Computed values

Formula & System & Method & Remark & Segregation energy of Ba from the film's middle, negative if favorable [eV per Ba] \\
\hline
a free-standing (001) film of 6 cation layers cut from monoclinic (P21/c) HfO2 & 2×1 cell, bare, doped with 1 Ba for Hf and 1 O vacancy per 53 Å² cell, dopants in the second cation layer & r²SCAN on r²SCAN+rVV10 geometries & the same calculation in r2SCAN+rVV10 missed its lab check & -1.400 \\
substrate-free ZrO₂ film 6 cation layers thick, cut parallel to the (101) plane of the tetragonal P42/nmc crystal & indices referred to a 3.6 × 3.6 × 5.2 Å cell, clean surfaces, 1 Ba substituting for Zr and 1 O vacancy per 45 Å² surface cell, dopants in the top cation layer & PBEsol on r²SCAN+rVV10 geometries & the same calculation in r2SCAN+rVV10 missed its lab check; includes the doped film's leaving its phase with the dopants in the middle & -2.284 \\